DFT (PBEsol) predicts that TiGe2O6 (space group C222, orthorhombic) has a mean electron effective mass of 1.92 electron masses.